Computed values

Formula; Case; Method; Remark; Result
the reaction Ru(dmbd)(CO)3* + O* → Ru(CH3C(CH)C(CH2)CH3)(CO)3* + OH* on Ru(0001) precovered with 7.5 O per nm²; 1.59 nm² cell, dmbd: 2,3-dimethylbutadiene; harmonic transition-state theory on rev-vdW-DF2; "this method missed its lab check on clean surfaces' barriers; an adsorbed state may be short-lived; may be too fast, as any rise to the separated fragments isn't counted"; "log10 of the forward rate constant in s⁻¹ (200 °C, per site at unit coverages) 0.3; log10 of the forward rate constant in s⁻¹ (300 °C, per site at unit coverages) 2.7; log10 of the forward rate constant in s⁻¹ (400 °C, per site at unit coverages) 4.4"
carbon-depositing step CHC* → CH* + C* on the (111) face of molybdenum; -; harmonic transition-state theory on r2SCAN+rVV10//rev-vdW-DF2; the same calculation in rev-vdW-DF2 missed its lab check on barriers; "log10 of the forward rate constant in s⁻¹ (200 °C) -1.8; log10 of the forward rate constant in s⁻¹ (300 °C) 0.9; log10 of the forward rate constant in s⁻¹ (400 °C) 2.7; log10 of the backward rate constant in s⁻¹ (300 °C, per site at unit coverages) 4.6"